Task: estimate the PBEsol+SOC result for the (10-10) surface of hexagonal Ni3MnMg2 (P63/mmc) (4.2 Å film).
Answer: WF 3.9 eV

Task: estimate the PBEsol result for a neutral S vacancy (site 3 of 4) in a sheet of ZrHf2S4Se2 (27-atom cell) (remark: doubtful).
Answer: WF 5.0 eV

Task: estimate the HSE06 result for the (11-20) surface of Ni2AgIn2 (P3m1) (6.4 Å film).
Answer: WF 4.4 eV

Q: What does r2SCAN give for the (100) surface of tetragonal CrTiHf2N4 (I-4m2) (6.6 Å film)?
A: The WF is 2.6 eV.

Task: estimate the PBEsol result for the (110) surface of orthorhombic TiSiC2 (Pmc21) (11.4 Å film).
Answer: WF 4.0 eV

Q: What does PBEsol give for the (001) surface of orthorhombic Zr4Hf4Sc3 (Immm) (17.4 Å film)?
A: The WF is 3.4 eV.

Task: estimate the HSE06+D3(BJ) result for an isolated sheet of monoclinic Sn3Ti2Se10 (C2/m) (1 layer).
Answer: WF 6.1 eV

Task: estimate the PBEsol result for the (0001) surface of rhombohedral Zr2HfAl4C6 (R-3m) (16.3 Å film) (remark: doubtful).
Answer: WF 4.2 eV

Task: estimate the PBEsol result for the (110) surface of tetragonal InAu3Sb2 (I4/mmm) (11.2 Å film).
Answer: WF 4.6 eV

Q: What does HSE06 give for the (11-20) surface of rhombohedral GaZnRu2Sc4 (R-3m) (9.1 Å film)?
A: The WF is 3.8 eV.

Q: What does HSE06 give for the (11-20) surface of hexagonal NiRu3Mo2 (P-6m2) (6.8 Å film) (remark: doubtful)?
A: The WF is 4.1 eV.

Task: estimate the PBEsol result for the (110) surface of tetragonal CoMn2V3 (P4/mmm) (4.0 Å film).
Answer: WF 4.7 eV